{"formula": "Y8PtIn2", "sg": "C2/m", "xc": "r²SCAN", "energy of formation [eV/atom]": -0.47}
{"formula": "Ti2MnPt", "sg": "P4/mmm, no. 123", "xc": "r²SCAN", "unscreened plasma energy of free electrons [eV]": 4.71, "least unscreened plasma energy over polarisations [eV]": 3.61, "lowest plasmon [eV]": 14.01, "sunlight absorbed by an opaque piece [%]": 43, "daylight through a 10 nm film [%]": 15, "width of hyperbolic range [eV]": 0.00}
{"formula": "LaCrReO6", "sg": "P-31c, no. 163", "xc": "r2SCAN+U", "sizes of spin moments (with spin-orbit coupling, Cr) [μB]": 2.39, "sizes of spin moments (with spin-orbit coupling, Re) [μB]": 0.37}
{"formula": "MgBeSn2P4", "sg": "I-4", "xc": "GW (G0W0 from r2SCAN)", "theoretical least direct gap [eV]": 2.09, "quasiparticle weight at valence top": 0.76, "quasiparticle weight at conduction bottom": 0.78, "theoretical band gap with spin-orbit coupling [eV]": 2.02, "theoretical least direct gap with spin-orbit coupling [eV]": 2.07}
{"formula": "Fe6RhPt", "sg": "P4/mmm", "xc": "r²SCAN", "mean interband ε2 from 800 to 2500 nm": 40}
{"formula": "Rh5GeB2", "sg": "Immm, no. 71", "xc": "r²SCAN", "states at the Fermi level per eV per atom of its element (Rh 4d)": 0.67, "states at the Fermi level per eV per atom of its element (Ge 4s)": 0.047, "states at the Fermi level per eV per atom of its element (Ge 4p)": 0.19, "states at the Fermi level per eV per atom of its element (B 2p)": 0.092}
{"formula": "AgZn2GaSe4", "sg": "Pm, no. 6", "xc": "r²SCAN", "absorption of a small sphere in water (400 to 700 nm) [μm²/μm³]": 2.9, "absorption of a small sphere in water (700 to 1350 nm) [μm²/μm³]": 0.86}
{"formula": "pyrochlore Nd2Pt2O7", "xc": "r²SCAN", "distance to the next valence band [eV]": 0.00}
{"formula": "Sr3Cu3(PO4)4", "sg": "P21/c, no. 14", "xc": "r2SCAN+U", "energy of formation [eV/atom]": -2.53}
{"formula": "Sr2Pd", "sg": "Pnma, no. 62", "xc": "r²SCAN", "shear modulus [GPa]": 9.5, "Young's modulus [GPa]": 25.6, "Poisson ratio": 0.36, "density [g/cm³]": 4.77, "hydrostatic bulk modulus [GPa]": 29.6, "universal anisotropy index": 2.1}
{"formula": "NaUBr4", "sg": "C2/m, no. 12", "xc": "r2SCAN+rVV10", "other spins edge below the valence band top [eV]": 2.81, "other spins edge above the conduction band bottom [eV]": 0.66}
{"formula": "Zr3TiZn4", "sg": "P4/mmm", "xc": "r²SCAN", "volume [Å³/atom]": 17.6}
{"formula": "Ir2Ga2Si", "sg": "P-3m1, no. 164", "xc": "r²SCAN", "energy of formation [eV/atom]": -0.49}
{"formula": "CsYSnBr6", "sg": "P312, no. 149", "xc": "r2SCAN+rVV10 shifted to the HSE06 gap", "refractive index at 589 nm (across c)": 1.96, "refractive index at 589 nm (along c)": 1.89}
{"formula": "Zn2FeWO6", "sg": "P21/c, no. 14", "xc": "r2SCAN+U", "field gradient Vzz (W) [×10²¹ V/m²]": 21.8, "field gradient's asymmetry (W)": 0.83}
{"formula": "Ag2HgMnCl6", "sg": "R3", "xc": "r2SCAN+U+rVV10", "energy above hull [meV/atom]": 43, "density [g/cm³]": 4.93, "formation energy with spin-orbit coupling [eV/atom]": -0.922}
{"formula": "Ca2CoF7", "sg": "Pnma", "xc": "r2SCAN+U shifted to the HSE06 gap", "refractive index at long wavelengths": 1.51, "electronic permittivity": 2.27, "refractive index at 589 nm": 1.52, "birefringence at long wavelengths": 0.046, "birefringence at 589 nm": 0.052, "Abbe number": 42}
{"formula": "Ca2MgAu2Ga3", "sg": "Cm, no. 8", "xc": "r²SCAN", "width of hyperbolic range [eV]": 0.00, "mean interband ε2 from 800 to 2500 nm": 34}
{"formula": "Ca2In3Si2", "sg": "C2/m, no. 12", "xc": "r²SCAN", "volume [Å³/atom]": 23.7}
{"formula": "Sc2Sb", "sg": "P4/nmm, no. 129", "xc": "r²SCAN", "wavelength (dip in reflectance) [nm]": 550, "reflectance (dip in reflectance) [%]": 33}
{"formula": "Sr3LaMg8", "sg": "R3m, no. 160", "xc": "r²SCAN", "states at the Fermi level [per eV per atom]": 0.77}
{"formula": "Al2GeO5", "sg": "Pnnm", "xc": "r²SCAN", "electron density of states mass [m_e]": 0.42, "effective density of conduction states at 300 K [per cm³]": 6.9e+18, "distance to the next conduction band [eV]": 2.02, "hole mass [m_e]": 3.2, "hole density of states mass [m_e]": 3.8, "effective density of valence states at 300 K [per cm³]": 1.9e+20}
{"formula": "Ni5ZnS", "sg": "P4/mmm, no. 123", "xc": "r²SCAN", "energy of formation [eV/atom]": -0.22}
{"formula": "RbYVBr6", "sg": "P-31c", "xc": "r2SCAN+U+rVV10", "volume [Å³/atom]": 35.4}